Computed values

Formula & Symmetry & Functional & Result \\
\hline
Ag6HgF8 & R-3 & r²SCAN & average Bader volume of Ag 18.2 Å³; average Bader volume of Hg 16.6 Å³; average Bader volume of F 11.8 Å³ \\
orthorhombic LuRhAl & Pnma, no. 62 & r²SCAN & average Bader volume of Lu 14.7 Å³; average Bader volume of Rh 29.8 Å³; average Bader volume of Al 10.0 Å³ \\
BiSc4Te2Se & P2/m & r²SCAN & average Bader volume of Bi 38.8 Å³; average Bader volume of Sc 12.5 Å³; average Bader volume of Te 38.6 Å³; average Bader volume of Se 31.2 Å³ \\
triclinic Tl(BF$_{4}$)F & P-1, no. 2 & r²SCAN & average Bader volume of Tl 22.9 Å³; average Bader volume of B 1.0 Å³; average Bader volume of F 15.5 Å³ \\
Zr3RhPt2ZnIn2 & Amm2 & r²SCAN & average Bader volume of Zr 14.2 Å³; average Bader volume of Rh 20.5 Å³; average Bader volume of Pt 25.3 Å³; average Bader volume of Zn 14.5 Å³; average Bader volume of In 19.5 Å³ \\
MgAl2S4 & R-3m & r2SCAN+rVV10 & average Bader volume of Mg 5.4 Å³; average Bader volume of Al 5.4 Å³; average Bader volume of S 31.9 Å³ \\
trigonal La$_{2}$Rh$_{3}$PdIn$_{2}$ & P3m1, no. 156 & r²SCAN & average Bader volume of La 21.4 Å³; average Bader volume of Rh 21.7 Å³; average Bader volume of Pd 21.5 Å³; average Bader volume of In 20.4 Å³ \\
monoclinic CuGa$_{5}$ & P2$_{1}$/m, no. 11 & r²SCAN & average Bader volume of Cu 14.2 Å³; average Bader volume of Ga 18.0 Å³ \\
monoclinic RbTlSiSeS$_{2}$ & C2/m, no. 12 & r2SCAN+rVV10 & average Bader volume of Rb 28.4 Å³; average Bader volume of Tl 32.1 Å³; average Bader volume of Si 6.5 Å³; average Bader volume of Se 38.1 Å³; average Bader volume of S 33.6 Å³ \\
tetragonal K$_{8}$SrPo$_{6}$ & I-42m, no. 121 & r2SCAN+rVV10 & average Bader volume of K 23.7 Å³; average Bader volume of Sr 25.4 Å³; average Bader volume of Po 64.6 Å³ \\
mullite-type Bi$_{2}$Ga$_{2}$Al$_{2}$O$_{9}$ & - & r²SCAN & average Bader volume of Bi 20.2 Å³; average Bader volume of Ga 6.8 Å³; average Bader volume of Al 3.6 Å³; average Bader volume of O 14.2 Å³ \\
monoclinic Mo$_{2}$Br$_{8}$Cl & C2/m, no. 12 & r2SCAN+U+rVV10 & average Bader volume of Mo 13.5 Å³; average Bader volume of Br 36.1 Å³; average Bader volume of Cl 29.5 Å³ \\
SrAlGeH & P3m1 & r²SCAN & average Bader volume of Sr 19.3 Å³; average Bader volume of Al 8.7 Å³; average Bader volume of Ge 39.2 Å³; average Bader volume of H 10.5 Å³ \\
monoclinic Li$_{7}$VAs$_{4}$ & C2/c, no. 15 & r²SCAN & average Bader volume of Li 3.8 Å³; average Bader volume of V 12.1 Å³; average Bader volume of As 43.8 Å³ \\
TiAgB & R-3m & r²SCAN & average Bader volume of Ti 10.4 Å³; average Bader volume of Ag 20.1 Å³; average Bader volume of B 8.9 Å³ \\
orthorhombic Cu$_{2}$NiTe$_{4}$ & Imma, no. 74 & r²SCAN & average Bader volume of Cu 14.9 Å³; average Bader volume of Ni 12.5 Å³; average Bader volume of Te 30.1 Å³ \\
NaAg3F4 & Pmmn & r²SCAN & average Bader volume of Na 8.4 Å³; average Bader volume of Ag 20.4 Å³; average Bader volume of F 14.7 Å³ \\
tetragonal Y$_{4}$SiSb$_{2}$ & I-42d, no. 122 & r2SCAN+rVV10 & average Bader volume of Y 17.6 Å³; average Bader volume of Si 35.6 Å³; average Bader volume of Sb 39.8 Å³ \\
orthorhombic CaPtCu & Imma, no. 74 & r²SCAN & average Bader volume of Ca 12.9 Å³; average Bader volume of Pt 24.3 Å³; average Bader volume of Cu 15.2 Å³ \\
trigonal Cs$_{3}$Pu$_{2}$Br$_{9}$ & P-3m1, no. 164 & r2SCAN+U & average Bader volume of Cs 42.7 Å³; average Bader volume of Pu 21.2 Å³; average Bader volume of Br 42.9 Å³ \\
tetragonal PuSbTe & P4/nmm, no. 129 & r2SCAN+rVV10 & average Bader volume of Pu 21.9 Å³; average Bader volume of Sb 28.8 Å³; average Bader volume of Te 35.3 Å³ \\
La2Pd4InAl & P-3m1 & r²SCAN & average Bader volume of La 22.1 Å³; average Bader volume of Pd 23.5 Å³; average Bader volume of In 20.6 Å³; average Bader volume of Al 13.4 Å³ \\
tetragonal La$_{2}$ZnAl & P4/mmm, no. 123 & r²SCAN & average Bader volume of La 25.6 Å³; average Bader volume of Zn 27.0 Å³; average Bader volume of Al 30.3 Å³ \\
triclinic La$_{5}$MgRe$_{3}$O$_{16}$ & P-1, no. 2 & r²SCAN & average Bader volume of La 17.7 Å³; average Bader volume of Mg 4.5 Å³; average Bader volume of Re 9.8 Å³; average Bader volume of O 12.5 Å³ \\